DFT results

ferroelectric orthorhombic HfO2 by Miller's rule for second-harmonic generation (r²SCAN's χ⁽²⁾, scaled to HSE06's gap) -> effective nonlinear optical coefficient at 1064 nm maximized over phase-matching directions 2.25 pm/V
Hf3GeO8 (space group I-42m) by Miller's rule for second-harmonic generation (r²SCAN's χ⁽²⁾, scaled to HSE06's gap) -> effective nonlinear optical coefficient at 1064 nm maximized over phase-matching directions 1.45 pm/V
Rb3NbO8 (space group I-42m, No. 121) by Miller's rule for second-harmonic generation (r²SCAN's χ⁽²⁾, scaled to HSE06's gap) -> effective nonlinear optical coefficient at 1064 nm maximized over phase-matching directions 0.00 pm/V
Zr3GeO8 (space group I-42m, No. 121) by Miller's rule for second-harmonic generation (r²SCAN's χ⁽²⁾, scaled to HSE06's gap) -> effective nonlinear optical coefficient at 1064 nm maximized over phase-matching directions 2.13 pm/V